Computed values

silver at the Σ5 (210)[001] symmetric tilt grain boundary in fcc iridium, on the most open Ir site of the GB, 1 solute/0.83 nm²; DFT-r2SCAN (remark: this method missed its lab check); segregation energy from substitutional solution in bulk iridium (negative when the solute is bound) -1.04 eV